DFT results

| Compound | Symmetry | Theory | Result |
|---|---|---|---|
| AlScAgLiS4 | I-4 | PBEsol | lowest zone-centre optic mode frequency (negative when imaginary) 55.60 cm^-1; orientationally averaged electronic relative permittivity εr,∞ 5.670; long-wavelength refractive index n∞ averaged over polarisation directions 2.381; optical birefringence (extraordinary minus ordinary) 0.011 |
| AlLi2BSe4 | I-4 | PBEsol | lowest zone-centre optic mode frequency (negative when imaginary) 75.78 cm^-1 |
| Au2BaO2 | I4_1/amd | WC | lowest zone-centre optic mode frequency (negative when imaginary) 40.23 cm^-1 |
| GaNbHfC | P-6m2 | HSE06 | lowest zone-centre optic mode frequency (negative when imaginary) 66.06 cm^-1 |